DFT results

[r2SCAN+rVV10] a-HfO₂ terminated by OH at an areal density of 6.7 nm⁻², band of the symmetric Mo-O stretch of O bonded to Hf and Mo (mixed with the bend of OH bonded to two Hf; 2 modes per cell) at the reacting site after the step O-H* + MoO2Cl2 → O-MoO2Cl* + HCl, in-plane cell area of 1.2 nm² (remark: one small patch, and a learned potential made the glass; the product may have lower forms): mean length of the bonds involved in the stretch = 1.787 Å, bond-parallel Cartesian force constant k∥ between the two bonded atoms = 30.3 eV/Å², portion of the band attributable to the stated motion = 47 %
[PBEsol ΔSCF on HSE06 geometries] Si₃N₄ capped with SiO₂, Si atom (bonded to 3 N at 1.79 to 2.07 Å; 3.5 Å from the defect's centre; 6.2 Å into the amorphous Si3N4 from the other interface) at an N vacancy (charge -3; 4.6 Å into the amorphous Si3N4 from the interface) in a stack (remark: atoms' shifts narrowly missed their lab check; one small model of the interface; atoms move off their sites; the frozen core made Si's shifts 12% too large in test molecules; not converged with the cell's size): Si 2p core-level shift (CLS) referenced to the same atom in the defect-free cell = -3.00 eV, initial-state component of the Si 2p CLS vs. the same atom in the defect-free cell = -2.78 eV